{"compound": "monoclinic NbGdO4", "space_group": "P2/c", "method": "DFT-PBEsol", "shortest nearest-neighbor distance [Å]": 1.858}
{"compound": "monoclinic ordered Ba0.2Sr0.8O", "space_group": "C2/m", "method": "DFT-HSE06", "shortest nearest-neighbor distance [Å]": 2.520}
{"compound": "monoclinic Al2Zn2Au5", "space_group": "C2/m", "method": "DFT-r2SCAN", "shortest nearest-neighbor distance [Å]": 2.654}
{"compound": "monoclinic Pt3Ge2Si2", "space_group": "C2/m", "method": "DFT-r2SCAN", "shortest nearest-neighbor distance [Å]": 2.407}
{"compound": "monoclinic Ni8Pt2Fe", "space_group": "C2/m", "method": "DFT-PBEsol", "shortest nearest-neighbor distance [Å]": 2.430}
{"compound": "monoclinic Ni3W4", "space_group": "Cm", "method": "DFT-r2SCAN", "shortest nearest-neighbor distance [Å]": 2.559}
{"compound": "monoclinic InAgRbCl6", "space_group": "C2", "method": "DFT-r2SCAN", "shortest nearest-neighbor distance [Å]": 2.453}
{"compound": "Ta2WMo8", "space_group": "C2/m", "method": "DFT-r2SCAN", "shortest nearest-neighbor distance [Å]": 2.709}
{"compound": "FeTeO3F", "space_group": "P21/c", "method": "DFT-HSE06", "remark": "not the ground state", "shortest nearest-neighbor distance [Å]": 1.872}
{"compound": "monoclinic Hf2Te", "space_group": "C2/m", "method": "DFT-r2SCAN", "shortest nearest-neighbor distance [Å]": 2.901}
{"compound": "monoclinic Ca3N2", "space_group": "C2/m", "method": "DFT-r2SCAN", "shortest nearest-neighbor distance [Å]": 2.318}
{"compound": "monoclinic ordered Mg0.5Hg0.5O", "space_group": "C2/c", "method": "DFT-HSE06", "shortest nearest-neighbor distance [Å]": 1.991}
{"compound": "monoclinic Al2InSb3", "space_group": "C2", "method": "DFT-HSE06", "shortest nearest-neighbor distance [Å]": 2.665}
{"compound": "monoclinic Ni7Pd3", "space_group": "C2/m", "method": "DFT-r2SCAN", "shortest nearest-neighbor distance [Å]": 2.517}
{"compound": "Ta5Ru", "space_group": "C2/m", "method": "DFT-r2SCAN", "shortest nearest-neighbor distance [Å]": 2.775}
{"compound": "monoclinic BiScSe3", "space_group": "P21/m", "method": "DFT-r2SCAN", "shortest nearest-neighbor distance [Å]": 2.686}
{"compound": "monoclinic AlGa2As3", "space_group": "Cc", "method": "DFT-HSE06", "shortest nearest-neighbor distance [Å]": 2.455}
{"compound": "monoclinic ordered MoP1.5As0.5", "space_group": "Cm", "method": "DFT-r2SCAN", "shortest nearest-neighbor distance [Å]": 2.192}
{"compound": "monoclinic Bi3SbTe2", "space_group": "C2/c", "method": "DFT-PBEsol", "shortest nearest-neighbor distance [Å]": 3.112}
{"compound": "monoclinic InKGe2O6", "space_group": "C2/c", "method": "DFT-r2SCAN", "shortest nearest-neighbor distance [Å]": 1.720}
{"compound": "NaLiZnO2", "space_group": "C2/m", "method": "DFT-HSE06", "shortest nearest-neighbor distance [Å]": 1.906}
{"compound": "NiV2S4", "space_group": "C2/m", "method": "DFT-PBEsol", "shortest nearest-neighbor distance [Å]": 2.274}
{"compound": "Ag2PbBr4", "space_group": "C2/m", "method": "DFT-r2SCAN", "shortest nearest-neighbor distance [Å]": 2.633}
{"compound": "RhCo", "space_group": "P2/m", "method": "DFT-PBEsol", "shortest nearest-neighbor distance [Å]": 2.513}